First-principles data

With r2SCAN+rVV10, we obtain for SrSn2As2 [R-3m] a pressure coefficient of the highest-frequency mode of 2.8 cm-1/GPa, a Grüneisen parameter of the highest-frequency mode of 0.67, a minimum mode Grüneisen parameter for frequencies at or above 50 cm-1 of 0.67 and a B of 47 GPa.